N vacancy near the interface of Si3N4 on the polar faces of Al0.25Ga0.75N, 3.7 Å into the amorphous Si3N4 from interface 2, the N face, (000-1), of Al0.25Ga0.75N against Si3N4, at a site bonded to 3 Si / HISS (remark: one site in one model; shallow levels aren't counted; includes a wider rearrangement of the stack; the carrier is trapped on other atoms nearby; the defect moves or rebonds away from this site) / stable charge state q at EF = EV (Al0.25Ga0.75N) 3 e / charge state with the lowest formation energy for EF at the CBM of Al0.25Ga0.75N -1 e